DFT results

r2SCAN+rVV10 gives a 2-atom Pd cluster on the bare TiC(100) surface (lowest flat-lying form) a shortest Pd-Pd distance in the cluster of 2.76 Å, a shortest adsorbate–C(surface) distance of 1.96 Å, a Bader charge transfer from the cluster to the support (positive when the cluster loses electrons) of -0.37 e, a μ_spin(cluster), Hirshfeld of 0.0 μ_B and a metal–support adhesion energy of the whole cluster, with the free cluster held in its adsorbed shape (positive if bound) of 6.22 eV. r2SCAN+rVV10 gives the Pd_5 cluster on α-cristobalite SiO2(101) (2.4 OSiMe3/nm², 2.4 OH/nm²) (lowest flat-lying form) (remark: may include a change of the surface itself; an atom lies within the surface; the flat form isn't level) a shortest Pd-Pd distance in the cluster of 2.48 Å, a shortest adsorbate–H(surface) distance of 1.73 Å, a Bader charge transfer from the cluster to the support (positive when the cluster loses electrons) of 0.05 e, a μ_spin(cluster), Hirshfeld of 0.0 μ_B and a metal–support adhesion energy of the whole cluster, with the free cluster held in its adsorbed shape (positive if bound) of 3.19 eV. r2SCAN+rVV10 gives a 6-atom Pd cluster on TiN(111), with a full layer of O in the places of the next N (lowest flat-lying form) (remark: an idealized termination) a shortest Pd-Pd distance in the cluster of 2.59 Å, a shortest adsorbate–O(surface) distance of 2.09 Å, a Bader charge transfer from the cluster to the support (positive when the cluster loses electrons) of 1.22 e, a μ_spin(cluster), Hirshfeld of 3.0 μ_B and a metal–support adhesion energy of the whole cluster, with the free cluster held in its adsorbed shape (positive if bound) of 4.37 eV.